Compound; Symmetry; Theory; Remark; Energy of mixing from PbGe2 and SiGe2 in the Imm2 structure [meV/atom]
PbSi3Ge8; P1, #1; AM05; doubtful: it includes the strain energy of another functional's geometry; 24.05